{"formula": "Hf2TiTe6", "sg": "P-31m", "xc": "r²SCAN-L", "remark": "doubtful: it includes the strain energy of another functional's geometry", "mixing energy relative to TiTe2 and HfTe2 in the P-3m1 structure [meV atom⁻¹]": 9.536}
{"formula": "HfTi2Te6", "sg": "P-31m", "xc": "r²SCAN+rVV10", "remark": "doubtful: it includes the strain energy of another functional's geometry", "mixing energy relative to TiTe2 and HfTe2 in the P-3m1 structure [meV atom⁻¹]": 9.235}